First-principles data

| compound | space group | system | functional | theoretical width of the largest electronic gap close to EF [eV] | theoretical electronic gap between occupied and empty levels [eV] |
|---|---|---|---|---|---|
| In2Ga2Al3Sb7 | Imm2, orthorhombic | neutral point defect Ga_In, 28-atom host supercell | mBEEF | 0.654 | 0.654 |